Computed values

[PBE0-D3(BJ)/SMD//B3LYP-D4] aqueous Ga(OH)2(H2O)-PH2 + HF reaction (Ga–P cleavage, GaP cluster model), pathway with the entering group first bound to the metal, at 1 M etchant with 3 more explicit waters (remark: this method missed its lab check; the change with temperature is unreliable; the metal has fewer neighbors than in many solids, so may react far more easily than its film; the metal may hold too few waters; ωB97M-V's barriers on metals are below measured ones): log10 of the Eyring rate per bond in s⁻¹ (80 °C, 1 mol/L of etchant) = 3.2
[PBE0-D3(BJ)/SMD//B3LYP-D4] aqueous cleavage of the Hf-O bond of Hf(OH)3-OAl(OH)2(H2O) (a cluster model of doped or mixed HfO2) by HF with H3O⁺, 3 additional explicit water molecules, 1 M preassociated etchant, incoming ligand binds to the metal first (remark: this method missed its lab check; the change with temperature is unreliable; the metal has fewer neighbors than in many solids, so may react far more easily than its film; the metal may hold too few waters; ωB97M-V's barriers on metals are below measured ones; forms with a further bridge, which can be much lower, were left out): log10 of the Eyring rate per bond in s⁻¹ (80 °C, 1 mol/L of preassociated etchant) = 6.1
[DLPNO-CCSD(T)/CBS//B3LYP-D4 plus ωB97M-V/SMD solvation] H3O⁺-promoted hydrolysis of the Si–N bond of the Si3N4 model cluster Si(NH2)2F-NHSiH3 in water, 1 further explicit water, etchant at 1 mol/L, associative path (remark: this method missed its lab check; the change with temperature is unreliable; probably overstates the barrier, as another protonated group would leave first; with so few waters the separated reactants lie too high, so the etchant seems too reactive; ωB97M-V's Si-N barriers are far below those from measured etch rates): log10 of the Eyring rate per bond in s⁻¹ (80 °C, 1 mol/L of etchant) = 0.3, log10 of the Eyring rate per bond in s⁻¹ (160 °C, 1 mol/L of etchant) = 2.3
[ωB97M-V/C-PCM//B3LYP-D4] wet-chemical oxidation of the Si-H bond in a SiH2(GeH3)-H cluster representing SiGe by aqueous HO2⁻, 3 additional explicit water molecules, 1 M etchant, stepwise oxidation (remark: this method missed its lab check; the change with temperature is unreliable; probably too high, as this functional overestimates saddles with a long O-O bond): log10 of the Eyring rate per bond in s⁻¹ (80 °C, 1 mol/L of etchant) = 0.3
[PBE0-D3(BJ)/SMD//B3LYP-D4] wet-etch reaction in which aqueous HF2⁻ breaks the Ge-Ge bond of germanium modeled as a GeH(GeH3)2-GeH3 cluster, direct reaction in 1 M etchant without forming an adduct, 3 extra explicit solvent waters (remark: this method missed its lab check; the change with temperature is unreliable; ωB97M-V's barriers for Ge and SiGe are far above those from measured etch rates): log10 of the Eyring rate per bond in s⁻¹ (80 °C, 1 mol/L of etchant) = -13.1
[LC-ωPBE-D3(BJ)/SMD//B3LYP-D4] W-O bond breaking by H2PO4⁻(aq) in WO3 modeled as a WO2(OH)-OWO2OH cluster, pathway with the entering group first bound to the metal, at 1 M etchant with 3 more explicit waters (remark: this method missed its lab check; the change with temperature is unreliable; the metal has fewer neighbors than in many solids, so may react far more easily than its film; the metal may hold too few waters; ωB97M-V's barriers on metals are below measured ones; forms with a further bridge, which can be much lower, were left out): log10 of the Eyring rate per bond in s⁻¹ (80 °C, 1 mol/L of etchant) = 6.4, log10 of the Eyring rate per bond in s⁻¹ (160 °C, 1 mol/L of etchant) = 7.7
[r²SCAN-D4/SMD//B3LYP-D4] Si-Si cleavage step of a-Si etching by aqueous OH⁻ (modeled at SiH2-SiH2 in the ring cluster SiH2(SiH2)5), explicit solvation by 3 further H2O, 1 mol dm⁻³ etchant, by an associative mechanism (remark: this method missed its lab check; the change with temperature is unreliable): log10 of the Eyring rate per bond in s⁻¹ (80 °C, 1 mol/L of etchant) = 3.5
[PBE0-D3(BJ)/SMD//B3LYP-D4] the aqueous cleavage of the Si-O bond of Si(OH)2F-OSi(OH)3 (a cluster model of SiO2) by NH2OH (by its O), 3 further explicit waters, etchant at 1 mol/L, associative path (remark: this method missed its lab check; the change with temperature is unreliable): log10 of the Eyring rate per bond in s⁻¹ (80 °C, 1 mol/L of etchant) = 0.3
[LC-ωPBE-D3(BJ)/SMD//B3LYP-D4] the aqueous cleavage of the Ge-H bond of Ge(GeH3)2F-H (a cluster model of germanium) by HF2⁻, 3 further explicit waters, etchant at 1 mol/L, associative path (remark: this method missed its lab check; the change with temperature is unreliable; ωB97M-V's barriers for Ge and SiGe are far above those from measured etch rates): log10 of the Eyring rate per bond in s⁻¹ (80 °C, 1 mol/L of etchant) = -7.7
[LC-ωPBE-D3(BJ)/SMD//B3LYP-D4] the aqueous cleavage of the Si-H bond of Si(SiH3)F2-H (a cluster model of silicon) by water, 3 further explicit waters, in pure water, associative path (remark: this method missed its lab check; the change with temperature is unreliable): log10 of the Eyring rate per bond in s⁻¹ (80 °C, in pure water) = 2.0, log10 of the Eyring rate per bond in s⁻¹ (160 °C, in pure water) = 2.6
[PBE0-D3(BJ)/SMD//B3LYP-D4] aqueous cleavage of the Si-O bond of Si(OSiH3)3-OH (a cluster model of SiO2) by OH⁻, explicit solvation by 3 further H2O, 1 mol dm⁻³ etchant, by an associative mechanism (remark: this method missed its lab check; the change with temperature is unreliable): log10 of the Eyring rate per bond in s⁻¹ (80 °C, 1 mol/L of etchant) = 1.4
[r²SCAN-D4/SMD//B3LYP-D4] the aqueous cleavage of the Si-H bond of Si(SiH3)3-H (a cluster model of silicon) by water (helped by F⁻), 3 further explicit waters, etchant at 1 mol/L, associative path (remark: this method missed its lab check; the change with temperature is unreliable): log10 of the Eyring rate per bond in s⁻¹ (80 °C, 1 mol/L of etchant) = -8.2
[ωB97M-V/C-PCM//B3LYP-D4] aqueous reaction in which water, with the aid of HF, breaks the Si-Cl bond on post-halogen-etch silicon (modeled as the cluster Si(SiH3)3-Cl), explicit solvation by 3 further H2O, 1 mol dm⁻³ etchant, by an associative mechanism (remark: this method missed its lab check; the change with temperature is unreliable; the vibrations don't confirm a saddle): log10 of the Eyring rate per bond in s⁻¹ (80 °C, 1 mol/L of etchant) = 5.3
[LC-ωPBE-D3(BJ)/SMD//B3LYP-D4] aqueous cleavage of the Si-Si bond of SiH(OH)-SiH2 in the ring SiH(OH)(SiH2)3 (a cluster model of amorphous silicon) by HF, explicit solvation by 3 further H2O, 1 mol dm⁻³ etchant, by an associative mechanism (remark: this method missed its lab check; the change with temperature is unreliable): log10 of the Eyring rate per bond in s⁻¹ (80 °C, 1 mol/L of etchant) = 1.7
[DLPNO-CCSD(T)/CBS//B3LYP-D4 plus ωB97M-V/SMD solvation] Si-Si bond cleavage in Si(SiH3)F2-SiH3 (a cluster model of silicon) by HF in aqueous solution, explicit solvation by 3 further H2O, 1 mol dm⁻³ etchant, by an associative mechanism (remark: this method missed its lab check; the change with temperature is unreliable): log10 of the Eyring rate per bond in s⁻¹ (80 °C, 1 mol/L of etchant) = -1.0
[PBE0-D3(BJ)/SMD//B3LYP-D4] the aqueous cleavage of the Si-O bond of Si(OH)-O at a corner of the prism Si6O9, on the edge between its two triangles, whose other corners bear H (a cluster model of SiO2) by HF2⁻, 3 further explicit waters, etchant at 1 mol/L, associative path (remark: this method missed its lab check; the change with temperature is unreliable): log10 of the Eyring rate per bond in s⁻¹ (80 °C, 1 mol/L of etchant) = 1.5
[ωB97M-V/C-PCM//B3LYP-D4] aqueous-phase Si–N bond cleavage by H2O, aided by ethylenediamine, in the SiN_x model cluster SiF3-N(SiH3)2, explicit solvation by 3 further H2O, 1 mol dm⁻³ etchant, by an associative mechanism (remark: this method missed its lab check; the change with temperature is unreliable; ωB97M-V's Si-N barriers are far below those from measured etch rates): log10 of the Eyring rate per bond in s⁻¹ (80 °C, 1 mol/L of etchant) = 5.5
[PBE0-D3(BJ)/SMD//B3LYP-D4] the aqueous cleavage of the In-O bond of In(OH)F(H2O)-OIn(OH)2(H2O) (a cluster model of In2O3) by F⁻, 3 further explicit waters, etchant at 1 mol/L, a path on which the metal first binds the new group (remark: this method missed its lab check; the change with temperature is unreliable; rough, as its top isn't a saddle; the metal has fewer neighbors than in many solids, so may react far more easily than its film; the metal may hold too few waters; ωB97M-V's barriers on metals are below measured ones; forms with a further bridge, which can be much lower, were left out): log10 of the Eyring rate per bond in s⁻¹ (80 °C, 1 mol/L of etchant) = 8.4
[PBE0-D3(BJ)/SMD//B3LYP-D4] aqueous Si–F bond cleavage in Si(OH)F2-F by H2O with the assistance of HF, explicit solvation by 3 further H2O, 1 mol dm⁻³ etchant, by an associative mechanism (remark: this method missed its lab check; the change with temperature is unreliable): log10 of the Eyring rate per bond in s⁻¹ (80 °C, 1 mol/L of etchant) = 4.6
[r²SCAN-D4/SMD//B3LYP-D4] the aqueous cleavage of the Si-O bond of Si(OCH3)2(CH2OC(O)(CH2CH2CH3))-OCH3 by OH⁻, 3 further explicit waters, etchant at 1 mol/L, associative path (remark: this method missed its lab check; the change with temperature is unreliable): log10 of the Eyring rate per bond in s⁻¹ (80 °C, 1 mol/L of etchant) = 2.7
[PBE0-D3(BJ)/SMD//B3LYP-D4] Si-Ge bond breaking by HF2⁻(aq) in SiGe modeled as a SiH2(GeH3)-GeH3 cluster, explicit solvation by 3 further H2O, 1 mol dm⁻³ etchant, by an associative mechanism (remark: this method missed its lab check; the change with temperature is unreliable; rough, as its top isn't a saddle; ωB97M-V's barriers for Ge and SiGe are far above those from measured etch rates): log10 of the Eyring rate per bond in s⁻¹ (80 °C, 1 mol/L of etchant) = -1.5
[PBE0-D3(BJ)/SMD//B3LYP-D4] the aqueous cleavage of the Ge-Si bond of Ge(SiH3)2F-SiH3 (a cluster model of SiGe) by HF, 3 further explicit waters, etchant at 1 mol/L, associative path (remark: this method missed its lab check; the change with temperature is unreliable; ωB97M-V's barriers for Ge and SiGe are far above those from measured etch rates): log10 of the Eyring rate per bond in s⁻¹ (80 °C, 1 mol/L of etchant) = -11.7
[LC-ωPBE-D3(BJ)/SMD//B3LYP-D4] the aqueous cleavage of the Si-H bond of Si(SiH3)(CH3)(OH)-H (a cluster model of silicon with carbon) by OH⁻, 3 further explicit waters, etchant at 1 mol/L, associative path (remark: this method missed its lab check; the change with temperature is unreliable): log10 of the Eyring rate per bond in s⁻¹ (80 °C, 1 mol/L of etchant) = 2.9
[LC-ωPBE-D3(BJ)/SMD//B3LYP-D4] Ga-P bond oxidation by H2O2 + H3O⁺ (aqueous, Ga(OH)2(H2O)-PH2 cluster as a model for GaP), multi-step oxidation pathway, 3 extra explicit waters, 1 mol L⁻¹ pre-associated etchant (remark: this method missed its lab check; the change with temperature is unreliable; the metal has fewer neighbors than in many solids, so may react far more easily than its film; the metal may hold too few waters; ωB97M-V's barriers on metals are below measured ones): log10 of the Eyring rate per bond in s⁻¹ (80 °C, 1 mol/L of preassociated etchant) = -6.1
[LC-ωPBE-D3(BJ)/SMD//B3LYP-D4] aqueous cleavage of the Hf-O bond of Hf(OH)3-OAl(OH)2(H2O) (a cluster model of doped or mixed HfO2) by H2O2 (keeping its O-O bond), pathway with the entering group first bound to the metal, at 1 M etchant with 3 more explicit waters (remark: this method missed its lab check; the change with temperature is unreliable; the metal has fewer neighbors than in many solids, so may react far more easily than its film; the metal may hold too few waters; ωB97M-V's barriers on metals are below measured ones; forms with a further bridge, which can be much lower, were left out): log10 of the Eyring rate per bond in s⁻¹ (80 °C, 1 mol/L of etchant) = 5.3
[PBE0-D3(BJ)/SMD//B3LYP-D4] H3O⁺-promoted hydrolysis of the P-F bond of [PH(O)2-F]⁻ in water, explicit solvation by 3 further H2O, 1 mol dm⁻³ etchant, by an associative mechanism (remark: this method missed its lab check; the change with temperature is unreliable; probably too high, as the hydronium must stay beside the bond): log10 of the Eyring rate per bond in s⁻¹ (80 °C, 1 mol/L of etchant) = -1.2, log10 of the Eyring rate per bond in s⁻¹ (160 °C, 1 mol/L of etchant) = -0.4
[ωB97M-V/C-PCM//B3LYP-D4] hydrolytic Si–N scission by liquid H2O in a Si(NH2)2(OH)-N(SiH3)2 cluster representing silicon nitride, +3 explicit H2O, pure H2O, associative (remark: this method missed its lab check; the change with temperature is unreliable; probably overstates the barrier, as another protonated group would leave first; ωB97M-V's Si-N barriers are far below those from measured etch rates): log10 of the Eyring rate per bond in s⁻¹ (80 °C, in pure water) = 1.6, log10 of the Eyring rate per bond in s⁻¹ (160 °C, in pure water) = 2.0
[PBE0-D3(BJ)/SMD//B3LYP-D4] GeH2(GeH3)-GeH3 + CH3COOOH reaction (aqueous Ge-Ge oxidation, cluster model of Ge), one-step oxidation, [etchant] = 1 M, 3 extra explicit H2O (remark: this method missed its lab check; the change with temperature is unreliable; B3LYP-D4 and ωB97M-V disagree, so the saddle may be misplaced; ωB97M-V's barriers for Ge and SiGe are far above those from measured etch rates): log10 of the Eyring rate per bond in s⁻¹ (80 °C, 1 mol/L of etchant) = -8.4
[PBE0-D3(BJ)/SMD//B3LYP-D4] aqueous reaction SiF3-NHSiH3 + HF + HCl (Si–N cleavage, silicon nitride cluster model), 1 M pre-complexed etchant, +3 explicit H2O, associative route (remark: this method missed its lab check; the change with temperature is unreliable; ωB97M-V's Si-N barriers are far below those from measured etch rates): log10 of the Eyring rate per bond in s⁻¹ (80 °C, 1 mol/L of preassociated etchant) = 4.1
[r²SCAN-D4/SMD//B3LYP-D4] the aqueous oxidation of the Ga-As bond of Ga(OH)2(H2O)-AsH2 (a cluster model of GaAs) by H2O2, no further explicit waters, etchant at 1 mol/L, multistep oxidation (remark: this method missed its lab check; the change with temperature is unreliable; B3LYP-D4 and ωB97M-V disagree, so the saddle may be misplaced; the metal has fewer neighbors than in many solids, so may react far more easily than its film; the metal may hold too few waters; ωB97M-V's barriers on metals are below measured ones): log10 of the Eyring rate per bond in s⁻¹ (80 °C, 1 mol/L of etchant) = 1.8
[ωB97M-V/C-PCM//B3LYP-D4] reaction in which HF2⁻, accompanied by NH4⁺, splits the Si–N bond of the silicon nitride model fragment SiF3-N(SiH3)2 in an aqueous medium, 1 M pre-complexed etchant, +3 explicit H2O, associative route (remark: this method missed its lab check; the change with temperature is unreliable; rough, as its top isn't a saddle; ωB97M-V's Si-N barriers are far below those from measured etch rates): log10 of the Eyring rate per bond in s⁻¹ (80 °C, 1 mol/L of preassociated etchant) = 6.2
[LC-ωPBE-D3(BJ)/SMD//B3LYP-D4] aqueous-phase H2O2 oxidation of the Si-H bond in SiH3-H, one-step oxidation, [etchant] = 1 M, 3 extra explicit H2O (remark: this method missed its lab check; the change with temperature is unreliable): log10 of the Eyring rate per bond in s⁻¹ (80 °C, 1 mol/L of etchant) = -11.9